r2SCAN meta-GGA predicts that K3Bi3Te2SSe3 (space group Cm) has a ρ_calc of 5.446 g/cm³, an average nearest-neighbor distance ⟨dNN⟩ of 3.023 angstrom, an a of 7.536 angstrom, a lattice constant b of 13.07 angstrom, a cell length c of 8.253 angstrom and a lattice angle β of the conventional cell of 107.9 deg.

mBEEF predicts that AlInZr6 (space group Pm-3, No. 200) has a mean density of states in a window of roughly ±0.2 eV centred on EF of 1.103 states/eV per atom.

DFT-LDA predicts that Li3NaCl2I2 (space group C2, No. 5) has an effective mass of electrons of 0.38 m_e.

r2SCAN meta-GGA predicts that GaCoRuTi (space group F-43m, No. 216) (at 2 GPa) has an a of 5.903 angstrom, a ρ_calc of 8.962 g/cm³, an average nearest-neighbor distance ⟨dNN⟩ of 2.556 angstrom, a minimum first-shell distance around Ga of 2.556 angstrom, a maximum first-shell bond length around gallium of 2.556 angstrom and a relative change in volume ΔV/V0 of -0.885 %.

SCAN+rVV10 predicts that ZnTl2GeS4 (space group I-42m, No. 121) has a V/N of 23.3 Å3/atom.

r2SCAN meta-GGA predicts that SnMgN2 (space group Cm, No. 8) (remark: doubtful) has a one-third of the trace of the high-frequency dielectric tensor of 5.916 and a long-wavelength index of refraction (isotropic average) of 2.432.

TASK predicts that ZnMg3O4 (space group Cmmm, No. 65) has a computed energy band gap of 5.48 eV.

HSE06 hybrid DFT predicts that K3BrCl2F6 (space group C2/m, No. 12) has an E_form of -1.74 eV/atom.

HSE06 hybrid DFT predicts that Al2PSb (space group Cm, No. 8) (on the lattice of Ga2PSb) has a computed lowest direct band-gap energy E_dir of 1.504 eV.

r2SCAN meta-GGA gives Ca2SrTi2O7 (space group I4/mmm) a min. optical phonon freq. at Γ (imag. as negative) of 51.12 1/cm, a one-third of the trace of the high-frequency dielectric tensor of 4.941, a long-wavelength index of refraction (isotropic average) of 2.223 and a birefringence (ne − no) of -0.016.

r²SCAN+D3(BJ) predicts that Sc3In2P4N (space group Cm, No. 8) has an E_form of -0.97 eV/atom.

rev-vdW-DF2 predicts that GaCo2Ge (space group Fm-3m, No. 225) (+3% biaxial strain in the (001) plane) has a mean density of states in a window of roughly ±0.2 eV centred on EF of 0.506 states/eV per atom, an average band velocity magnitude at EF of 3.755 10⁵ m/s, a spin polarization P close to the Fermi level of 19.23 %, a highest spin moment of any atom of 0.636 μB, an energy relative to the unstrained structure of 14.70 meV/atom and a mean biaxial stress (tension positive) of 6.525 GPa.